Task: estimate the DFT-PBE result for a neutral missing iron atom in LiNbO3-type ScFeO3 (space group No. 161) (40-site supercell).
Answer: net spin moment of the cell 1.998 μB and largest spin moment on one atom 3.678 μB